Calculated properties

[r2SCAN] LaTiF7 (No. 14): electron DOS effective mass = 25 m_e, N_c at 300 K = 3.2e+21 cm⁻³, energy offset of the second conduction band from the first = 0.00 eV, m_h = 15 m_e, density of states effective mass of holes = 14 m_e, 300 K effective density of valence-band states N_V = 1.4e+21 cm⁻³
[r2SCAN] CsNa2SbO4 (I-42m): occupation n_2p per O atom = 5.1, centroid of the occupied O 2p PDOS (E_VBM = 0) = -1.16 eV
[r2SCAN+U+rVV10] MnUI6 (No. 162): magnitude of the spin contribution to the manganese magnetic moment in the presence of SOC = 4.60 Bohr magnetons, magnitude of the spin contribution to the uranium magnetic moment in the presence of SOC = 1.94 Bohr magnetons
[r2SCAN] Sc2Sb (I4/mmm): scandium 3d density of states at the Fermi energy per eV per scandium atom = 1.17, antimony 5s density of states at the Fermi energy per eV per antimony atom = 0.005, antimony 5p density of states at the Fermi energy per eV per antimony atom = 0.057
[r2SCAN] CaY2Si6 (No. 191): Si-site V_zz = -1.93 ×10²¹ V/m², EFG asymmetry parameter η at the Si site = 0.17
[r2SCAN+rVV10] Ac4N2Te2S (C2/m): electron effective mass along [010] = 0.35 m_e, electron effective mass m_e* at 3° from c = 0.94 m_e, electron effective mass m* along a direction tilted 3° from the reciprocal axis a* = 11 m_e
[r2SCAN] La2CoRh3As4 (No. 115): volume = 18.4 Å^3/atom
[r2SCAN+rVV10] La2YZrAs4 (No. 10): ε′(633 nm) = 11, imaginary part of the dielectric function at 633 nm = 11